Computed values

- orthorhombic GaB7N8 (Imm2): r2SCAN+D3(BJ) longest distance from Ga to its first shell of neighbours 1.656 Å
- TaSiC2 (P3m1): LDA (remark: doubtful: it includes the strain energy of another functional's geometry) formation energy 0.00 eV per atom